Q: What does PBE give for NiCu3Al8 [No. 5]?
A: The average Ni-site bond length (10 nearest neighbors) is 2.518 Å.